{"compound": "YbAu2Si2", "space_group": "I4/mmm", "method": "r2SCAN", "remark": "doubtful", "DOS near EF (about ±0.2 eV) [states/eV per atom]": 0.862}
{"compound": "rock-salt SnAs (1 1 0) surface", "space_group": "Fm-3m", "system": "slab thickness = 12.1 Å", "method": "LDA", "remark": "doubtful", "DOS near EF (about ±0.2 eV) [states/eV per atom]": 0.430}
{"compound": "ScSnTe (0 0 1) surface", "space_group": "P4/nmm", "system": "slab thickness = 8.8 Å", "method": "MGGAC", "DOS near EF (about ±0.2 eV) [states/eV per atom]": 0.638}
{"compound": "Pt3Zn2", "space_group": "P4/mmm", "system": "(110) surface, 7.9 Å film", "method": "HSE06", "DOS near EF (about ±0.2 eV) [states/eV per atom]": 0.312}